Calculated properties

r²SCAN on r²SCAN+rVV10 geometries gives tantalum-doped 2H-MoTe2 (P63/mmc) at a doping level of 5.4×10²⁰ atoms/cm³ (4.17% Mo-site substitution) (bulk layered compound, periodic impurities in the neutral charge state, lattice vectors from r2SCAN+rVV10 before doping, SOC off) (remark: not checked against measurements) an energy of the K conduction-band valley above the conduction-band minimum (undoped host) of 0.139 eV, a change in the K-point conduction valley energy measured from the band edge due to doping of 0.013 eV, an energy of the K valence-band valley below the valence-band maximum in the undoped host of 0.071 eV and a variation with doping of the valence-band valley depth at K below the VB maximum of -0.037 eV.